Computed values

PBEsol predicts that YRhBC [P4/nmm, No. 129] (remark: without LO-TO splitting) has an ω_max(Γ) of 1080 cm-1. PBEsol gives RuNiAgAl2 [I4mm, No. 107] (ε_biax = +0.75% in the (001) plane) a room-temperature resistivity of 11 uOhm cm. HSE06 gives β-Bi2Ti4O11 (ε_biax = -1% in the (001) plane) a longest Bi bond length in the first coordination shell of 2.435 Å and a strain perpendicular to the (001) plane of 0.965 %. PET-OMAD-S (machine-learned potential) gives BiSeO [I4/mmm, No. 139] an elastic stiffness coefficient c44 of 6.93 GPa and a Poisson's ratio (Hill) of 0.377. LDA predicts that Ga2S2Te [I41md, No. 109] (remark: doubtful: it includes the strain energy of another functional's geometry) has a formation energy from the elements of -0.6 eV/atom. r2SCAN gives W2TiC2Si [Amm2, No. 38] a density of states within about 0.2 eV of the Fermi energy of 0.621 states/eV per atom, a direction-averaged Drude plasma frequency of 3.415 eV and a directionally averaged resistivity–mean free path product of 13.98 10⁻¹⁶ Ω m². PET-OMAD-S (machine-learned potential) predicts that ordered Sc0.75In0.25N [I4/mmm, No. 139] (-2% uniaxial strain parallel to [001]) has a mean atomic volume of 11 Å³ per atom. vdW-DF-cx predicts that SrCuIrGe2 [I-4m2, No. 119] (remark: doubtful: it includes the strain energy of another functional's geometry) has a formation energy from the elements of -0.4 eV/atom.